## Zr2TaC2 (C2/c, No. 15)
r²SCAN results
calculated fundamental gap including spin–orbit effects: 0.00 eV

## α-molybdic oxide (Pnma, No. 62), O_{i}
r2SCAN+rVV10 with HSE06 band edges results
zero-phonon line (ZPL) for hole capture at q = 0: 1.74 eV
E_rel (h⁺ capture at q = 0): 1.04 eV
PL peak position for radiative hole capture by the 0 charge state: 0.70 eV
emission FWHM at 300 K for hole capture in charge state 0: 0.66 eV

## CuIn3P2Te2 (P-4m2, No. 115), Sn_{In}, Wyckoff position 1d (0, 0, 0.5), growth conditions most favorable for the defect
r2SCAN+rVV10 with HSE06 band edges results
formation energy at the VBM for charge state +1: 0.20 eV
formation energy at the VBM for charge state 0: 0.99 eV
formation energy at the VBM for charge state -1: 2.44 eV

## Sc2(CN2)3 (scandium carbodiimide) (R-3c, No. 167), Zr_{Sc}, Δμ from equilibrium with the host's decomposition products
r2SCAN with HSE06 band edges results
remark: further charges may be stable
midgap formation energy: 0.48 eV

## LiBS2O8 (Pc), (010) surface, ending in half a plane of O over O, O, O, S, B, Li, O, S, 2 O, O, O, 2 O, S, O, Li, B, S, O, O, O, 2 O and O, from the bulk band edges
r²SCAN results
conduction band minimum below the vacuum level: 2.15 eV

## ordered Ge0.4375Si0.5625 (Pm, No. 6), (100) slab, terminated by Ge2Si2 over Ge2Si2, Ge2Si2 and GeSi3, from the bulk band edges
r²SCAN results
IP: 4.80 eV

## AlN (aluminium nitride) (P4_2/mnm, No. 136), N_{Al}
r2SCAN with HSE06 band edges results
N_unpaired (q = +2): 0.00
N_unpaired (q = +1): 1
N_unpaired (q = 0): 0.00
N_unpaired (q = -1): 1
N_unpaired (q = -2): 0.00
N_unpaired (q = -3): 1

## Zr3O3N2 (Cm), Al on Zr's site, site 2a at 0.72 0 0.87, in the growth that favours it most
r2SCAN with HSE06 band edges results
remark: further charges may be stable
formation energy at the VBM for charge state 0: 3.55 eV
formation energy at the VBM for charge state -1: 4.00 eV

## Mo15S19 (P6_3/m, No. 176), (0001) slab, terminated by S over 3 Mo, 3 S and S
r²SCAN results
WF: 5.55 eV

## Mg3Al14O24 (Cm), O vacancy, site 2a at 0.27 0 0.63, in the growth that favours it most
r2SCAN with HSE06 band edges results
remark: further charges may be stable
midgap formation energy: 0.80 eV

## dhcp lanthanum metal, (10-12) slab, terminated by La over 2 La
r²SCAN results
direction-averaged surface stress (tensile positive): 0.5 N/m

## MoTe2 (molybdenum(IV) telluride) (P6_3/mmc, No. 194)
r2SCAN+rVV10 results
calculated electronic band gap of a single layer: 1.17 eV
calculated monolayer band gap with spin-orbit coupling: 1.03 eV

## BaMo3O10 (barium trimolybdate) (P2_1/c, No. 14), O_{i}, defect formation energy minimized over growth conditions
r2SCAN with HSE06 band edges results
midgap formation energy: 2.28 eV

## 2H-molybdenum(IV) sulfide (P6_3/mmc, No. 194), N_{i}
HSE results
emission FWHM at 300 K for hole capture in charge state -1: 0.17 eV

## ZnMoTeO6 (P2_12_12, No. 18), N_{O}, 4c site (0.24, 0.18, 0.21), most favorable growth conditions for this defect
r2SCAN+rVV10 with HSE06 band edges results
remark: further charges may be stable
midgap formation energy: 3.18 eV

## KBi2CuS4 (Cmc2_1, No. 36), (100) slab, terminated by KBi2CuS4 over KBi2CuS4, from the bulk band edges
HSE results
conduction band minimum below the vacuum level: 3.57 eV

## C15 ThMg2, (110) slab, terminated by half a layer of Mg over ThMg
r²SCAN results
out-of-plane displacement of outer magnesium atoms (positive away from the slab centre): -0.05 angstrom

## orthorhombic tungsten diphosphide, (010) slab, terminated by P over W
r²SCAN results
out-of-plane displacement of outer phosphorus atoms (positive away from the slab centre): 0.04 angstrom

## trirutile magnesium ditantalate, Ta_{i}
DD-RSH-CAM results
remark: further charges may be stable
(0/−1) thermodynamic transition level above the valence band edge: 4.93 eV
(0/−1) thermodynamic transition level below the conduction band edge: 0.62 eV

## ordered Sr0.75Ca0.25HfO3 (Pm, No. 6), v_{Hf}, Wyckoff 2c, x = 0.49, y = 0.25, z = 0.97
r2SCAN with HSE06 band edges results
remark: further charges may be stable
N_unpaired (q = +4): 2
N_unpaired (q = 0): 0.00
N_unpaired (q = -4): 0.00

## 4H-carborundum (P6_3mc, No. 186), C_{i}-C_{Si} pair
HSE results
binding energy of the complex for (C_{Si}–C_{i})⁺² from C_{Si}⁰ + C_{i}⁺² (> 0 is attractive): 3.83 eV
binding energy of the complex for (C_{Si}–C_{i})⁺¹ from C_{Si}⁰ + C_{i}⁺¹ (> 0 is attractive): 3.66 eV
binding energy of the complex for (C_{Si}–C_{i})⁰ from C_{Si}⁰ + C_{i}⁰ (> 0 is attractive): 3.61 eV
binding energy of the complex for (C_{Si}–C_{i})⁻¹ from C_{Si}⁰ + C_{i}⁻¹ (> 0 is attractive): 3.47 eV

## VAu4 (I4/m), (110) surface, ending in Au over Au and V
r²SCAN results
WF: 4.91 eV

## Cs2Nb3O5Cl7 (C2/c), (100) surface, ending in Cs over 3 Cl, from the bulk band edges
HSE results
IP: 7.40 eV

## Rb2Gd4Cu4S9 (C2/m), (001) surface, ending in RbCuS over S, from the bulk band edges
HSE results
conduction band minimum below the vacuum level: 2.69 eV